GGA-PBEsol gives Sc2Ti2O7 (C2/m) ((010) plane strained biaxially by +1.5%) (remark: doubtful) a hole mass (harmonic mean over directions) of 1.514 m_e. r²SCAN+D4 gives In3GaSe4 (Pm) (-2.4% uniaxial strain along [100]) a hole mass (harmonic mean over directions) of 0.226 m_e. GGA-PBE predicts that Hf2TiSnO8 (P-42m) (remark: doubtful) has a hole mass (harmonic mean over directions) of 2.181 m_e. mBJ gives GeSi4C5 (R3m) a hole mass (harmonic mean over directions) of 0.587 m_e. r²SCAN gives Zr2HfO6 (P-3m1) (at p = 10 GPa) a hole mass (harmonic mean over directions) of 0.703 m_e. rev-vdW-DF2 gives SnSi2O6 (C2) a hole mass (harmonic mean over directions) of 2.756 m_e. GGA-PBE predicts that Ba2TiSnO6 (P4/mmm) (uniaxial strain ∥ [001]: +1.2%) (remark: doubtful) has a hole mass (harmonic mean over directions) of 1.337 m_e. GGA-PBEsol predicts that GaAl2BN4 (P3m1) has a hole mass (harmonic mean over directions) of 0.776 m_e. GGA-PBE predicts that hafnium titanate (C2/m) (remark: doubtful) has a hole mass (harmonic mean over directions) of 1.974 m_e. PBE+D3(BJ) gives InGa3Se3S (P3m1) ((0001) plane strained biaxially by +2.4%) a hole mass (harmonic mean over directions) of 0.130 m_e, an energy relative to the unstrained cell of 8.870 meV/atom and a mean in-plane stress, positive in tension of 2.272 GPa. GGA-PBE gives K6ZnTe4 (P6_3mc) a hole mass (harmonic mean over directions) of 0.798 m_e, a shear modulus (Hill average) of 7.63 GPa, a Young's modulus (Hill average) of 19.63 GPa, an elastic constant C11 of 28.26 GPa and an elastic constant C12 of 11.44 GPa. PBE+D3(BJ) predicts that PbSb2O6-type strontium metaantimonate (uniaxially strained by -3% along [0001], zero transverse strain) (remark: doubtful) has a hole mass (harmonic mean over directions) of 3.534 m_e. GGA-PBEsol gives AlSi2NbO8 (I-4m2) a hole mass (harmonic mean over directions) of 1.742 m_e. r²SCAN predicts that B2NP (P3m1) has a hole mass (harmonic mean over directions) of 0.313 m_e. r²SCAN gives SrCaSn2O6 (P4/mmm) (remark: doubtful) a hole mass (harmonic mean over directions) of 1.043 m_e. LDA predicts that CaMgPt3O8 (R3m) (remark: doubtful) has a hole mass (harmonic mean over directions) of 4.687 m_e. GGA-PBEsol gives SrAl2ZrO6 (P4/mmm) a hole mass (harmonic mean over directions) of 0.781 m_e, a shear modulus (Hill average) of 141.8 GPa, a Young's modulus (Hill average) of 345.9 GPa, an elastic constant C11 of 377.8 GPa and an elastic constant C12 of 135.2 GPa. vdW-DF2 gives CdHgCl2Br2 (P2_1/m) a hole mass (harmonic mean over directions) of 1.179 m_e. LDA predicts that TiSiC2 (P3m1) ((0001) plane strained biaxially by -2.4%) has a hole mass (harmonic mean over directions) of 0.536 m_e, an energy relative to the unstrained cell of 13.48 meV/atom and a mean in-plane stress, positive in tension of -8.325 GPa. GGA-PBEsol gives InGa4N5 (R3m) ((0001) plane strained biaxially by -1.5%) a hole mass (harmonic mean over directions) of 0.401 m_e, an energy relative to the unstrained cell of 6.244 meV/atom and a mean in-plane stress, positive in tension of -5.599 GPa. r²SCAN+D3(BJ)-ATM gives HfGeSi2O8 (Pm) a hole mass (harmonic mean over directions) of 1.654 m_e. r²SCAN gives zirconium(IV) silicate (F-43m) (remark: doubtful) a hole mass (harmonic mean over directions) of 2.086 m_e. GFN1-xTB (tight binding) predicts that AlB7N8 (Fmm2) (remark: doubtful: it relaxed to a cell whose proportions differ from the given one's by over 8%) has a hole mass (harmonic mean over directions) of 1.026 m_e. GGA-PBEsol gives γ-calcium orthosilicate ((001) plane strained biaxially by -4.5%, remaining dimensions unchanged) a hole mass (harmonic mean over directions) of 3.013 m_e, an energy relative to the unstrained cell of 42.38 meV/atom and a mean in-plane stress, positive in tension of -11.80 GPa. r²SCAN gives cubic lead titanium oxide (Pm-3m) a hole mass (harmonic mean over directions) of 0.449 m_e. PBE+D3(BJ) predicts that KNaLi2Se2 (P4mm) (remark: doubtful) has a hole mass (harmonic mean over directions) of 0.705 m_e. LDA predicts that MgZnO2 (R-3m) (uniaxial strain ∥ [0001]: -1.2%) (remark: doubtful) has a hole mass (harmonic mean over directions) of 1.098 m_e. GGA-PBE predicts that LiSrHfBiO6 (F-43m) (remark: doubtful) has a hole mass (harmonic mean over directions) of 1.496 m_e. GGA-PBEsol predicts that As3N5 (Imm2) ((100) plane strained biaxially by +2.4%) has a hole mass (harmonic mean over directions) of 1.407 m_e, an energy relative to the unstrained cell of 5.167 meV/atom and a mean in-plane stress, positive in tension of 3.082 GPa. r²SCAN predicts that CaCO3 (Pnma) (+1.6% biaxial strain in the (001) plane) (remark: doubtful) has a hole mass (harmonic mean over directions) of 2.800 m_e. r²SCAN+rVV10 gives Mg4HfZrO8 (C2/m) (remark: doubtful) a hole mass (harmonic mean over directions) of 1.806 m_e. r²SCAN gives InAlP2 (P3m1) (cell parameters taken from InGaP2) a hole mass (harmonic mean over directions) of 0.311 m_e.